DFT results

Formula  Space group  Case  Functional  Remark  Result
ordered Sn0.3125Ge0.5625Si0.125  Cm  -  r2SCAN+D3(BJ)  -  density of states within about 0.4 eV of the Fermi level 0.075 states/eV per atom
NbSnS2Se2  P-3m1  neutral S interstitial, supercell of 24 atoms  rVV10  -  density of states within about 0.4 eV of the Fermi level 0.311 states/eV per atom
Mg2Si  P4/nmm  neutral Mg-on-Si antisite, 24-atom cell  mBEEF  doubtful  density of states within about 0.4 eV of the Fermi level 0.284 states/eV per atom
CaMg6Zn6  P6/mmm  -  PBEsol  -  density of states within about 0.4 eV of the Fermi level 0.319 states/eV per atom
Ta4Cr3C7  R3  -  HSE06  -  density of states within about 0.4 eV of the Fermi level 0.114 states/eV per atom; spin polarisation near the Fermi level -52.97 %; largest spin moment on one atom 2.562 μB
Ag5Sn2  P-1  Au dopant on an Ag site (next to 8 Ag and 4 Sn), 1 of 20 replaced  GAM  -  density of states within about 0.4 eV of the Fermi level 0.304 states/eV per atom
CaPtIn5  P4/mmm  Co substituting for Pt, 1 in 4  HSE06  -  density of states within about 0.4 eV of the Fermi level 0.291 states/eV per atom
NiAsS  P213  -  r2SCAN+rVV10  -  density of states within about 0.4 eV of the Fermi level 0.496 states/eV per atom
T′-La2CuO4  I4/mmm  P substituting for Cu, 1 in 5  PBEsol  -  density of states within about 0.4 eV of the Fermi level 0.138 states/eV per atom
Ba2Ag4Bi3Sb  C222  Pb substituting for Bi (5-fold site), 1 in 9  PBEsol  -  density of states within about 0.4 eV of the Fermi level 0.371 states/eV per atom
Sc3AsS2  P-3m1  Si dopant on an As site, 1 of 4 replaced  r2SCAN+SOC  -  density of states within about 0.4 eV of the Fermi level 0.408 states/eV per atom
Ag6Zn6Sn  C2/m  Cu dopant on an Ag site (site 3 of 3), 1 of 12 replaced  LDA  doubtful: the cells may differ in a second way, such as a distortion that only some of them made, so their differences needn't come from the stated change  density of states within about 0.4 eV of the Fermi level 0.276 states/eV per atom
PtCoO2  R-3m  Ag substituting for Pt, 25% Ag  vdW-DF3-opt1  -  density of states within about 0.4 eV of the Fermi level 0.294 states/eV per atom
TlPdF3  Pm-3m  neutral Pd vacancy, supercell of 40 atoms  OFR2  -  density of states within about 0.4 eV of the Fermi level 0.220 states/eV per atom
InB2P2As  P3m1  Sb dopant on an As site, 1 of 4 replaced  LDA  -  density of states within about 0.4 eV of the Fermi level 0.167 states/eV per atom
Ta4W5Mo  P4/mmm  Hf substituting for Ta (site 1 of 2), 1 in 16  vdW-DF-cx  -  density of states within about 0.4 eV of the Fermi level 0.624 states/eV per atom